DFT results

Q: What does r2SCAN+U give for Rb<sub>2</sub>PuHCl<sub>6</sub> (P-1)?
A: The sizes of spin moments (with spin-orbit coupling, Pu) is 4.55 μB and the net spin moment (with spin-orbit coupling) is 4.85 μB per formula unit.

Q: What does r²SCAN give for Hf<sub>3</sub>SiO<sub>8</sub> (P-43m)?
A: The field gradient Vzz (Hf) is -41.9 ×10²¹ V/m², the field gradient's asymmetry (Hf) is 0.00, the quadrupole coupling size (Hf) is 3415 MHz, the highest NQR line (Hf) is 732 MHz and the field gradient Vzz (Si) is 0.00 ×10²¹ V/m².